First-principles data

orthorhombic antipolar polymorph of HfO2 with Pbca symmetry, polar-phase (011) in-plane lattice, ε∥ = -2%, this phase in its lowest-energy epitaxial orientation; HSE06 on r2SCAN+rVV10 geometries (remark: not checked against measurements); energy relative to the polar Pca21 film -19.4 meV per formula unit
bimolecular gas-phase O-transfer step from MoOCl3 + CO to MoCl3 + CO2; ωB97M-V//ωB97X-D3(BJ); Eckart tunneling factor at the highest transition state (100 °C, doublet path) 1.4; Eckart tunneling factor at the highest transition state (200 °C, doublet path) 1.2; Eckart tunneling factor at the highest transition state (300 °C, doublet path) 1.1; Eckart tunneling factor at the highest transition state (400 °C, doublet path) 1.1